DFT results

1. ZrHfSiGe (Pmmm), on the lattice of ZrTiSiGe: DFT-r2SCAN average nearest-neighbor distance ⟨d$_{NN}$⟩ 2.703 Å, average of the 12 shortest interatomic distances from the Hf site 2.915 Å
2. Cu$_4$Zn$_3$ (No. 71), external pressure of 7.5 GPa: DFT-r2SCAN density of states within about 0.2 eV of the Fermi energy 0.249 states/eV per atom
3. CrCoGe (No. 194): DFT (LDA) density of states within about 0.2 eV of the Fermi energy 1.267 states/eV per atom, spin polarization ratio near the Fermi energy 36.57 %, maximum local spin moment 1.296 Bohr magnetons, magnetocrystalline anisotropy energy (positive for an easy axis) 0.016 meV atom⁻¹, uniaxial magnetocrystalline anisotropy constant K$_u$ (positive for easy axis) 0.220 MJ/m³, orbital contribution to the magnetic moment of the most magnetic element -0.013 Bohr magnetons
4. ScSF (No. 59): GW (G0W0 from HSE06) calculated lowest direct band-gap energy E$_{dir}$ 4.735 eV